Relaxed structures from a DFT study of Ta(NtBu)(NEt2)3 adsorbed on bare rutile SnO2(110)

They can include metastable forms and reference structures, such as a clean host or a free molecule. Learned potentials proposed many of the starting structures, and made any amorphous part.

A slab (C16H39N4O128Sn64Ta), relaxed in r2SCAN+rVV10 with the first 96 atoms held:
252
Lattice="14.4465 0 0 -6.2327 11.8843 0 0 0 37" pbc="T T F"
O 7.221 0 5
O 10.054 1.485 5
O 12.886 2.971 5
O 1.272 4.456 5
O 4.105 5.942 5
O 6.937 7.428 5
O 9.77 8.913 5
O -1.844 10.399 5
Sn 8.637 0.743 6.164
Sn 11.47 2.228 6.164
Sn -0.144 3.714 6.164
Sn 2.689 5.199 6.164
Sn 5.521 6.685 6.164
Sn 8.354 8.17 6.164
Sn -3.26 9.656 6.164
Sn -0.428 11.141 6.164
O 12.449 0.361 6.285
O 4.825 1.125 6.286
O 0.835 1.846 6.285
O 7.658 2.61 6.286
O 3.668 3.332 6.285
O 10.491 4.096 6.286
O 6.5 4.817 6.285
O -1.123 5.581 6.286
O 9.333 6.303 6.285
O 1.709 7.067 6.286
O -2.281 7.788 6.285
O 4.542 8.552 6.286
O 0.552 9.274 6.285
O 7.374 10.038 6.286
O 3.384 10.759 6.285
O -4.24 11.523 6.286
Sn 14.444 0 6.57
Sn 2.83 1.486 6.57
Sn 5.663 2.971 6.57
Sn 8.495 4.457 6.57
Sn 11.328 5.942 6.57
Sn -0.286 7.428 6.57
Sn 2.546 8.913 6.57
Sn 5.379 10.399 6.57
O 7.221 0 7.616
O 10.054 1.485 7.616
O 12.886 2.971 7.616
O 1.272 4.456 7.616
O 4.105 5.942 7.616
O 6.938 7.427 7.616
O 9.77 8.913 7.616
O -1.844 10.398 7.616
O 14.444 0.001 8.556
O 2.83 1.486 8.556
O 5.663 2.971 8.556
O 8.495 4.457 8.556
O 11.328 5.943 8.556
O -0.286 7.428 8.556
O 2.546 8.914 8.556
O 5.379 10.399 8.556
Sn 7.221 0 9.634
Sn 10.053 1.486 9.634
Sn 12.886 2.971 9.634
Sn 1.272 4.457 9.634
Sn 4.105 5.942 9.634
Sn 6.937 7.428 9.634
Sn 9.77 8.914 9.634
Sn -1.844 10.399 9.634
O 5.194 0.421 9.744
O 12.08 1.065 9.745
O 8.027 1.907 9.744
O 0.466 2.55 9.745
O 10.859 3.393 9.744
O 3.299 4.036 9.745
O -0.755 4.878 9.744
O 6.131 5.521 9.745
O 2.078 6.364 9.744
O 8.964 7.007 9.745
O 4.91 7.849 9.744
O -2.65 8.492 9.745
O 7.743 9.335 9.744
O 0.182 9.978 9.745
O -3.871 10.82 9.744
O 3.015 11.463 9.745
Sn 1.414 0.743 9.898
Sn 4.247 2.229 9.898
Sn 7.079 3.714 9.898
Sn 9.912 5.2 9.898
Sn -1.702 6.685 9.898
Sn 1.13 8.171 9.898
Sn 3.963 9.656 9.898
Sn 6.795 11.142 9.898
O 14.444 0 11.166
O 2.83 1.486 11.166
O 5.663 2.971 11.166
O 8.495 4.457 11.166
O 11.328 5.942 11.166
O -0.286 7.428 11.166
O 2.546 8.913 11.166
O 5.379 10.399 11.166
O 7.223 0.004 11.726
O 10.051 1.483 11.723
O -1.54 2.961 11.728
O 1.275 4.438 11.736
O 4.101 5.936 11.726
O 6.938 7.427 11.723
O -4.68 8.931 11.728
O -1.857 10.41 11.726
Sn 8.637 0.743 12.992
Sn 11.468 2.232 12.977
Sn -0.14 3.717 13.021
Sn 2.684 5.2 13.002
Sn 5.52 6.683 12.982
Sn 8.354 8.167 12.987
Sn -3.26 9.655 13.001
Sn -0.424 11.139 12.982
O 10.519 4.036 13.147
O 0.523 9.336 13.149
O 7.4 9.974 13.15
O 12.413 0.416 13.155
O 4.859 1.067 13.157
Sn 2.844 1.492 13.223
O 0.81 1.893 13.214
O 7.692 2.55 13.159
O 3.642 3.39 13.168
O 6.471 4.877 13.163
O -1.093 5.522 13.161
Sn 11.326 5.941 13.247
O 9.3 6.363 13.152
O 1.742 7.009 13.152
Sn -0.284 7.428 13.245
O -2.313 7.849 13.157
O 4.573 8.492 13.157
O 3.351 10.82 13.162
O -4.213 11.474 13.205
Sn 8.196 11.874 13.212
Sn 5.671 2.973 13.254
Sn 8.497 4.457 13.254
Sn 2.546 8.912 13.251
Sn 5.373 10.395 13.255
O 7.213 0.01 14.344
O 10.056 1.483 14.337
O 12.861 2.965 14.329
O 4.116 5.94 14.335
O 6.934 7.433 14.336
O 9.76 8.909 14.341
O -1.832 10.408 14.33
O 1.284 4.466 14.364
O 2.892 1.505 15.284
O 5.678 2.953 15.294
O 8.495 4.451 15.287
O 11.309 5.942 15.275
O -0.275 7.439 15.269
O 2.555 8.923 15.282
O 5.38 10.393 15.296
O 8.149 11.823 15.257
Sn 7.216 0.006 16.326
Sn 10.051 1.477 16.317
Sn 12.87 2.974 16.313
Sn 4.119 5.938 16.314
Sn 6.937 7.432 16.315
Sn -4.668 8.904 16.327
Sn -1.833 10.39 16.311
O 0.424 2.562 16.433
Sn 1.271 4.463 16.37
Sn 1.387 0.734 16.451
O -3.839 10.79 16.489
O 12.063 1.104 16.631
O 8.05 1.845 16.645
O 10.874 3.317 16.634
O 3.297 4.068 16.614
O -0.746 4.816 16.551
O 6.105 5.576 16.628
O 2.148 6.318 16.604
O 8.92 7.065 16.627
O 4.953 7.796 16.641
O -2.664 8.551 16.568
O 7.776 9.296 16.639
O 0.159 10.047 16.613
O 2.988 11.522 16.632
O 5.192 0.37 16.669
Sn 4.256 2.236 16.724
Sn 7.081 3.713 16.736
Sn 9.908 5.197 16.73
Sn -1.697 6.677 16.685
Sn 1.146 8.17 16.713
Sn 3.967 9.658 16.736
Sn 6.79 11.135 16.726
O 0.128 0.065 17.915
O 2.655 1.402 17.924
O 5.641 2.963 17.931
O 8.491 4.459 17.918
O -3.111 5.956 17.897
O -0.282 7.415 17.879
O 2.546 8.925 17.912
O 5.399 10.415 17.936
H 1.196 4.161 18.358
H -4.213 9.104 18.47
H -1.224 3.52 18.566
H 13.09 1.765 18.898
H -1.835 9.259 18.859
H 8.712 9.894 18.949
H -1.518 11.044 18.939
C -1.032 2.719 19.321
C -4.781 9.548 19.34
C 1.076 3.854 19.499
C -1.659 10.119 19.512
Ta 1.581 0.833 19.646
N 0.385 2.64 19.574
H -0.454 5.405 19.702
H 6.692 11.834 19.722
H 2.119 3.705 19.769
N -4.046 10.688 19.817
H 1.19 5.952 19.93
H 8.738 7.679 19.852
H 5.309 1.892 19.961
H -0.717 9.909 20.024
C 0.51 5.119 20.121
H 11.454 2.965 20.186
H 7.076 9.455 20.228
C 9.477 8.359 20.281
H -4.055 7.782 20.41
C 12.496 3.073 20.495
C -2.807 10.321 20.5
H 4.011 3.907 20.628
H 5.494 9.989 20.743
C 6.93 11.562 20.748
N 2.792 1.444 20.796
H -1.806 4.097 20.831
C 6.56 10.091 20.942
N 0.093 0.057 21.032
H 5.355 0.468 21.029
C 5.224 1.55 20.994
H -2.936 9.41 21.093
H 0.41 4.981 21.201
H -2.551 11.124 21.183
H 12.688 2.405 21.333
H 9.119 8.693 21.256
H 12.518 0.274 21.408
C 3.873 1.967 21.595
H 6.037 2.005 21.566
C 3.814 3.501 21.622
H 2.838 3.848 21.969
H 6.764 9.733 21.952
H 4.579 3.889 22.297
C -5.785 11.82 22.437
H -4.708 11.669 22.504
H 0.525 2.075 22.743
H 8.163 10.955 22.885
C 3.758 1.441 23.032
H 3.799 0.35 23.057
C 0.069 1.201 23.21
H 13.434 1.343 23.24
H 2.821 1.764 23.489
H 4.584 1.822 23.636
H 0.426 1.121 24.238

A slab (C16H39N4O128Sn64Ta), relaxed in r2SCAN+rVV10 with the first 96 atoms held:
252
Lattice="14.4465 0 0 -6.2327 11.8843 0 0 0 37" pbc="T T F"
O 7.221 0 5
O 10.054 1.485 5
O 12.886 2.971 5
O 1.272 4.456 5
O 4.105 5.942 5
O 6.937 7.428 5
O 9.77 8.913 5
O -1.844 10.399 5
Sn 8.637 0.743 6.164
Sn 11.47 2.228 6.164
Sn -0.144 3.714 6.164
Sn 2.689 5.199 6.164
Sn 5.521 6.685 6.164
Sn 8.354 8.17 6.164
Sn -3.26 9.656 6.164
Sn -0.428 11.141 6.164
O 12.449 0.361 6.285
O 4.825 1.125 6.286
O 0.835 1.846 6.285
O 7.658 2.61 6.286
O 3.668 3.332 6.285
O 10.491 4.096 6.286
O 6.5 4.817 6.285
O -1.123 5.581 6.286
O 9.333 6.303 6.285
O 1.709 7.067 6.286
O -2.281 7.788 6.285
O 4.542 8.552 6.286
O 0.552 9.274 6.285
O 7.374 10.038 6.286
O 3.384 10.759 6.285
O -4.24 11.523 6.286
Sn 14.444 0 6.57
Sn 2.83 1.486 6.57
Sn 5.663 2.971 6.57
Sn 8.495 4.457 6.57
Sn 11.328 5.942 6.57
Sn -0.286 7.428 6.57
Sn 2.546 8.913 6.57
Sn 5.379 10.399 6.57
O 7.221 0 7.616
O 10.054 1.485 7.616
O 12.886 2.971 7.616
O 1.272 4.456 7.616
O 4.105 5.942 7.616
O 6.938 7.427 7.616
O 9.77 8.913 7.616
O -1.844 10.398 7.616
O 14.444 0.001 8.556
O 2.83 1.486 8.556
O 5.663 2.971 8.556
O 8.495 4.457 8.556
O 11.328 5.943 8.556
O -0.286 7.428 8.556
O 2.546 8.914 8.556
O 5.379 10.399 8.556
Sn 7.221 0 9.634
Sn 10.053 1.486 9.634
Sn 12.886 2.971 9.634
Sn 1.272 4.457 9.634
Sn 4.105 5.942 9.634
Sn 6.937 7.428 9.634
Sn 9.77 8.914 9.634
Sn -1.844 10.399 9.634
O 5.194 0.421 9.744
O 12.08 1.065 9.745
O 8.027 1.907 9.744
O 0.466 2.55 9.745
O 10.859 3.393 9.744
O 3.299 4.036 9.745
O -0.755 4.878 9.744
O 6.131 5.521 9.745
O 2.078 6.364 9.744
O 8.964 7.007 9.745
O 4.91 7.849 9.744
O -2.65 8.492 9.745
O 7.743 9.335 9.744
O 0.182 9.978 9.745
O -3.871 10.82 9.744
O 3.015 11.463 9.745
Sn 1.414 0.743 9.898
Sn 4.247 2.229 9.898
Sn 7.079 3.714 9.898
Sn 9.912 5.2 9.898
Sn -1.702 6.685 9.898
Sn 1.13 8.171 9.898
Sn 3.963 9.656 9.898
Sn 6.795 11.142 9.898
O 14.444 0 11.166
O 2.83 1.486 11.166
O 5.663 2.971 11.166
O 8.495 4.457 11.166
O 11.328 5.942 11.166
O -0.286 7.428 11.166
O 2.546 8.913 11.166
O 5.379 10.399 11.166
O 7.222 0.005 11.726
O 10.05 1.482 11.721
O -1.537 2.964 11.726
O 1.276 4.439 11.741
O 4.097 5.932 11.727
O 6.937 7.426 11.721
O -4.68 8.929 11.726
O -1.855 10.411 11.724
Sn 8.638 0.742 12.993
Sn 11.469 2.231 12.969
Sn -0.138 3.718 13.026
Sn 2.681 5.198 13.014
Sn 5.519 6.683 12.978
Sn 8.353 8.167 12.984
Sn -3.26 9.655 12.995
Sn -0.424 11.14 12.982
O 10.519 4.036 13.145
O 9.299 6.363 13.148
O 0.523 9.337 13.148
O 7.4 9.973 13.147
O 12.413 0.415 13.153
O 4.858 1.067 13.161
Sn 2.841 1.491 13.227
O 0.81 1.893 13.214
O 7.693 2.55 13.155
O 3.642 3.388 13.175
O 6.471 4.877 13.16
O -1.093 5.523 13.161
Sn 11.326 5.942 13.244
O 1.741 7.009 13.155
Sn -0.284 7.429 13.245
O -2.314 7.851 13.153
O 4.574 8.492 13.156
O 3.352 10.821 13.162
O -4.213 11.472 13.201
Sn 8.196 11.874 13.216
Sn 5.672 2.972 13.25
Sn 8.498 4.457 13.253
Sn 2.547 8.912 13.251
Sn 5.374 10.394 13.259
O 7.213 0.009 14.344
O 10.057 1.484 14.334
O 12.86 2.958 14.318
O 4.121 5.942 14.331
O 6.934 7.435 14.334
O 9.76 8.912 14.335
O -1.835 10.409 14.328
O 1.282 4.462 14.381
O 2.883 1.493 15.293
O 5.691 2.949 15.288
O 8.496 4.452 15.285
O 11.301 5.953 15.269
O -0.28 7.446 15.268
O 2.556 8.927 15.281
O 5.388 10.391 15.3
O 8.154 11.814 15.261
Sn 7.222 0 16.326
Sn 10.051 1.48 16.314
Sn 12.866 2.969 16.298
Sn 4.124 5.934 16.309
Sn 6.937 7.437 16.314
Sn -4.668 8.906 16.318
Sn -1.833 10.392 16.308
O 0.405 2.549 16.443
Sn 1.262 4.463 16.4
Sn 1.377 0.733 16.476
O -0.776 4.81 16.515
O -3.839 10.787 16.512
O 12.062 1.106 16.627
O 8.052 1.843 16.646
O 10.877 3.322 16.617
O 3.311 4.067 16.593
O 6.112 5.577 16.626
O 2.158 6.323 16.59
O 8.921 7.069 16.622
O 4.955 7.795 16.642
O -2.665 8.553 16.568
O 0.158 10.041 16.611
O 2.992 11.522 16.629
O 5.199 0.368 16.669
Sn 4.269 2.24 16.702
Sn 7.086 3.714 16.737
Sn 9.907 5.202 16.723
Sn -1.7 6.675 16.675
Sn 1.15 8.163 16.711
O 7.782 9.296 16.655
Sn 3.97 9.658 16.735
Sn 6.796 11.139 16.748
O 0.13 0.062 17.931
O 2.684 1.407 17.927
O 5.642 2.964 17.927
O 8.498 4.458 17.917
O -3.122 5.977 17.89
O -0.269 7.38 17.875
O 2.545 8.928 17.911
O 5.394 10.416 17.94
H 1.185 4.151 18.306
H -4.081 9.019 18.521
H 12.778 2.225 18.745
H -1.51 4.037 18.756
H -1.717 9.199 18.816
H 8.857 9.912 18.885
H -1.376 10.974 18.968
H 2.522 3.612 19.32
C -4.678 9.516 19.328
C 12.79 3.135 19.359
C 1.468 3.848 19.468
C -1.533 10.03 19.502
Ta 1.806 0.814 19.709
H 1.999 5.907 19.731
H 13.132 0.217 19.844
H 11.797 3.235 19.805
N -3.899 10.634 19.813
H 5.632 1.615 19.867
N 0.758 2.736 19.867
H 8.673 7.753 19.884
H 0.287 5.625 19.961
H 7.137 9.658 20.046
H -0.595 9.784 20.007
C 1.275 5.199 20.14
C 9.46 8.381 20.306
C -0.566 2.995 20.414
H 4.406 3.688 20.456
H 10.32 7.734 20.473
C -2.679 10.203 20.495
H 5.623 10.199 20.722
N 3.13 1.295 20.78
C 7.146 11.69 20.822
C 5.569 1.319 20.916
C 6.703 10.228 20.863
H 5.663 0.236 21.001
H -0.555 3.897 21.033
H -2.837 9.263 21.03
N 0.341 0.074 21.094
H -0.821 2.177 21.08
H 1.442 5.111 21.216
H -2.412 10.963 21.222
H 9.112 8.778 21.26
H 6.41 1.774 21.445
C 4.249 1.81 21.528
C 4.227 3.343 21.476
H 12.788 0.348 21.574
H 3.266 3.724 21.826
H 6.947 9.746 21.81
H 5.016 3.751 22.113
H -4.465 11.519 22.537
C -5.528 11.755 22.489
H 0.966 1.978 22.896
H 8.362 10.91 22.908
C 4.149 1.35 22.988
H 4.152 0.26 23.057
C 0.433 1.126 23.321
H -0.631 1.362 23.357
H 3.234 1.723 23.449
H 5.001 1.726 23.558
H 0.779 0.969 24.344

The free adsorbate (C16H39N4Ta), relaxed in r2SCAN+rVV10:
60
C16H39N4Ta
Ta -0.011 -0.083 -0.12
C 3.775 0.945 0.43
C 2.553 1.198 1.322
C 2.783 0.565 2.7
C 2.333 2.708 1.476
N 1.395 0.611 0.716
H 3.94 -0.128 0.31
H 4.675 1.388 0.865
H 3.616 1.379 -0.559
H 3.669 0.988 3.181
H 2.92 -0.513 2.6
H 1.921 0.741 3.345
H 1.451 2.898 2.09
H 2.174 3.167 0.498
H 3.197 3.183 1.947
C 2.899 -2.152 -1.974
C 1.886 -2.422 -0.867
N 0.612 -1.739 -1.053
C -0.193 -2.224 -2.169
C -0.71 -3.65 -2.004
H 3.072 -1.078 -2.07
H 2.56 -2.53 -2.94
H 3.851 -2.636 -1.747
H 2.298 -2.087 0.087
H 1.728 -3.505 -0.771
H 0.362 -2.142 -3.114
H -1.052 -1.55 -2.292
H 0.106 -4.373 -1.985
H -1.365 -3.916 -2.836
H -1.272 -3.752 -1.074
C -2.498 -2.753 1.454
C -2.463 -1.395 0.763
N -1.407 -0.505 1.236
C -1.452 -0.18 2.656
C -2.723 0.544 3.085
H -3.23 -3.406 0.974
H -2.778 -2.659 2.504
H -1.517 -3.23 1.403
H -3.447 -0.911 0.843
H -2.313 -1.559 -0.315
H -1.331 -1.088 3.263
H -0.586 0.449 2.865
H -3.613 -0.074 2.948
H -2.666 0.805 4.143
H -2.856 1.463 2.512
C -3.068 1.934 -0.933
C -2.094 1.236 -1.879
N -0.697 1.249 -1.449
C 0.117 2.301 -2.044
C -0.244 3.72 -1.616
H -4.092 1.851 -1.308
H -2.829 2.99 -0.816
H -3.022 1.469 0.053
H -2.158 1.68 -2.882
H -2.432 0.197 -2.002
H 1.159 2.105 -1.779
H 0.055 2.229 -3.141
H 0.475 4.433 -2.027
H -1.234 4.009 -1.973
H -0.232 3.803 -0.528
